Calculated properties

Task: estimate the LDA result for (Mg, V)-codoped w-AlN with Mg on 16.7% and V on 8.33% of cation sites (0 GPa, Al36Mg8V4N48 quasirandom supercell, single configuration) (remark: the same calculation in r2SCAN+rVV10 missed its lab check).
Answer: electromechanical coupling kt² 9.9 %

Task: estimate the PBEsol result for (Ca, Hf)-codoped w-GaN with Ca on 8.33% and Hf on 8.33% of cation sites (film orientation (0001), 0% biaxial strain, Ga40Ca4Hf4N48 simulation cell, one quasi-random structure) (remark: not checked against measurements).
Answer: electromechanical coupling kt² 3.6 %

Task: estimate the r²SCAN+rVV10 result for lanthanum-doped wurtzite AlN (16.7% of cation sites) (film orientation (0001), -3% biaxial strain, Al40La8N48 simulation cell, one quasi-random structure) (remark: this method missed its lab check).
Answer: electromechanical coupling kt² 1.4 %

Q: What does LDA give for vacancy-compensated Be-doped wurtzite AlN (Be on 18.8% of cation sites, vacancies on 6.25% of N sites) (0 GPa, Al39Be9N45 quasirandom supercell, single configuration) (remark: the same calculation in r2SCAN+rVV10 missed its lab check)?
A: The electromechanical coupling kt² is 8.1 %.

Q: What does HSE06 give for (Ca, Si)-codoped w-GaN with Ca on 4.17% and Si on 4.17% of cation sites (0 GPa, Ga44Ca2Si2N48 quasirandom supercell, single configuration) (remark: not checked against measurements)?
A: The electromechanical coupling kt² is 1.8 %.

Task: estimate the LDA result for (Mg, Zr)-codoped w-GaN with Mg on 8.33% and Zr on 8.33% of cation sites (0 GPa, Ga40Mg4Zr4N48 quasirandom supercell, single configuration) (remark: not checked against measurements).
Answer: electromechanical coupling kt² 4.5 %

Task: estimate the PBEsol result for wurtzite AlN with Ca on 16.7% of the cation sites and Hf on 16.7% of the cation sites ((0001) film at -2% biaxial strain, one quasi-random Al32Ca8Hf8N48 cell) (remark: the same calculation in r2SCAN+rVV10 missed its lab check).
Answer: electromechanical coupling kt² 6.4 %

Task: estimate the r2SCAN result for gallium-doped wurtzite Al0.67Sc0.33N (8.33% of cation sites) (film orientation (0001), -2% biaxial strain, Al28Sc16Ga4N48 simulation cell, one quasi-random structure) (remark: the same calculation in r2SCAN+rVV10 missed its lab check).
Answer: electromechanical coupling kt² 8.9 %

Q: What does PBEsol give for wurtzite-type GaN ((0001) film, biaxial in-plane strain of +3%) (remark: not checked against measurements)?
A: The electromechanical coupling kt² is 3.5 %.

Task: estimate the r2SCAN result for (Ca, Si)-codoped w-AlN with Ca on 8.33% and Si on 8.33% of cation sites (film orientation (0001), -3% biaxial strain, Al40Ca4Si4N48 simulation cell, one quasi-random structure) (remark: the same calculation in r2SCAN+rVV10 missed its lab check).
Answer: electromechanical coupling kt² 2.3 %

Q: What does PBEsol give for wurtzite AlN with Mg on 8.33% of the cation sites and Ta on 4.17% of the cation sites (stress-free, one quasi-random Al42Mg4Ta2N48 cell) (remark: the same calculation in r2SCAN+rVV10 missed its lab check)?
A: The electromechanical coupling kt² is 10.2 %.

Q: What does r2SCAN give for lanthanum-doped wurtzite GaN (16.7% of cation sites) (film orientation (0001), -1% biaxial strain, Ga40La8N48 simulation cell, one quasi-random structure) (remark: not checked against measurements)?
A: The electromechanical coupling kt² is 1.3 %.

Task: estimate the HSE06 result for wurtzite GaN with Zn on 12.5% of the cation sites and compensating vacancies on 4.17% of the N sites (stress-free, one quasi-random Ga42Zn6N46 cell) (remark: not checked against measurements).
Answer: electromechanical coupling kt² 1.9 %

Task: estimate the r2SCAN result for indium-doped wurtzite AlN (33.3% of cation sites) (film orientation (0001), +1% biaxial strain, Al32In16N48 simulation cell, one quasi-random structure) (remark: the same calculation in r2SCAN+rVV10 missed its lab check).
Answer: electromechanical coupling kt² 6.5 %

Task: estimate the PBEsol result for boron-doped wurtzite AlN (16.7% of cation sites) (film orientation (0001), -3% biaxial strain, Al40B8N48 simulation cell, one quasi-random structure) (remark: the same calculation in r2SCAN+rVV10 missed its lab check; linear only in small strains; functionals disagree widely).
Answer: electromechanical coupling kt² 1.6 %

Task: estimate the PBEsol result for wurtzite Al0.83Sc0.17N with Lu on 16.7% of the cation sites (stress-free, one quasi-random Al32Sc8Lu8N48 cell) (remark: the same calculation in r2SCAN+rVV10 missed its lab check).
Answer: electromechanical coupling kt² 19.6 %